8-formula-unit perovskite SrZrO₃ supercell with 1 Bi_Sr and 1 K_Sr, lowest arrangement found, stress-free, space group P1 by HSE06 on r2SCAN+rVV10 geometries (remark: not checked against measurements; functionals give different space groups) => calculated band gap 5.05 eV